According to hybrid DFT (HSE06), ordered AlSb0.5P0.5 [P-4m2] (remark: doubtful: it includes the strain energy of another functional's geometry) has a formation energy referenced to the F-43m phases of AlP and AlSb of 75.00 meV atom⁻¹.
According to PET-MAD-S 1.6+D3(BJ) (machine-learned potential), ordered AlSb0.25P0.75 [P-43m] has a formation energy referenced to the F-43m phases of AlP and AlSb of 70.89 meV atom⁻¹.
At the DFT (r2SCAN) level, ordered AlSb0.75P0.25 [P-43m] (remark: doubtful: it includes the strain energy of another functional's geometry) shows a formation energy referenced to the F-43m phases of AlP and AlSb of 51.86 meV atom⁻¹.